Q: What does r2SCAN give for a (1 0 0)-oriented surface of TaV<sub>4</sub>Ga<sub>3</sub> [Immm, no. 71] (slab thickness = 8.5 Å)?
A: The mean NN distance is 2.541 Å, the film thickness (nucleus to nucleus) is 7.270 Å and the shortest interatomic distance is 2.279 Å.

Q: What does r2SCAN give for Y<sub>4</sub>GaAu<sub>3</sub> [Cm, no. 8]?
A: The transverse elastic wave velocity in the polycrystal is 1.833 km s⁻¹ and the elastic-constant Debye temperature T<sub>D</sub> is 212.9 K.

Task: estimate the SevenNet-l3i5 (machine-learned potential) result for NdIrInAlGa3 [Fmmm] (remark: not the ground state).
Answer: heat of formation -0.6 eV atom⁻¹

Q: What does r2SCAN give for La<sub>2</sub>Lu<sub>4</sub>IrTe<sub>2</sub> [Amm2, no. 38]?
A: The heat of formation is -0.8 eV atom⁻¹.

Q: What does PBEsol give for a neutral In vacancy (site 3 of 5) in Ba2In7Al [P-4m2] (30-atom cell, from the pure elements)?
A: The ΔE<sub>f</sub> is 0.5 eV.

Task: estimate the LDA result for Ge substituting for Ga in InGa2AlAs4 [I-42m] (1 in 10).
Answer: calculated E<sub>LUMO</sub> − E<sub>HOMO</sub> 0.000 eV

Task: estimate the LDA result for Cs2MgFeH6 [P-3m1].
Answer: c<sub>44</sub> 7.74 GPa, highest zone-center phonon frequency of the computed cell 1681 cm^-1, VRH Poisson's ratio 0.269, longitudinal wave velocity of the polycrystalline aggregate 3.341 km s⁻¹, transverse elastic wave velocity in the polycrystal 1.879 km s⁻¹ and elastic-constant Debye temperature T<sub>D</sub> 252.3 K

Q: What does PBEsol give for a (0 0 1)-oriented surface of CmAs [Fm-3m, no. 225] (slab thickness = 11.6 Å)?
A: The mean NN distance is 2.879 Å, the film thickness (nucleus to nucleus) is 8.843 Å and the shortest interatomic distance is 2.848 Å.

Q: What does PBE0 give for CaMgF<sub>4</sub> [I4<sub>1</sub>md, no. 109]?
A: The volume is 13 Å³ per atom.

Task: estimate the HSE06 result for Ge substituting for P (site 2 of 3) in Al5P3AsSb [R3m] (1 in 12).
Answer: calculated E<sub>LUMO</sub> − E<sub>HOMO</sub> 0.000 eV

Task: estimate the r2SCAN+rVV10 result for a neutral Cs vacancy in CsKZnSn [Ama2] (32-atom cell, from the pure elements).
Answer: ΔE<sub>f</sub> 1.2 eV

Q: What does HISS give for a (1 1 0)-oriented surface of Ni<sub>2</sub>PtF<sub>8</sub> [C2/m, no. 12] (slab thickness = 10.8 Å) (remark: not the ground state)?
A: The maximum site-projected spin moment is 1.818 Bohr magnetons.

Task: estimate the HISS result for MgHfZn<sub>2</sub> [Fm-3m, no. 225].
Answer: electronic DOS in a window of about ±0.4 eV centered on the Fermi energy 0.245 states/eV per atom

Task: estimate the HSE06 result for RbLiTe [P4/nmm, no. 129].
Answer: c<sub>44</sub> 9.09 GPa, VRH Poisson's ratio 0.250, longitudinal wave velocity of the polycrystalline aggregate 3.006 km s⁻¹, transverse elastic wave velocity in the polycrystal 1.735 km s⁻¹ and elastic-constant Debye temperature T<sub>D</sub> 179.8 K

Task: estimate the PET-OMat-S (machine-learned potential) result for Sb substituting for P (6-fold site) in SrHfP2 [R3m] (1 in 14).
Answer: ΔE<sub>sub</sub> 1.4 eV

Q: What does HSE06 give for a neutral arsenic self-interstitial in molybdenum monoarsenide [P3m1, no. 156] (36-atom supercell)?
A: The electronic DOS in a window of about ±0.4 eV centered on the Fermi energy is 0.336 states/eV per atom.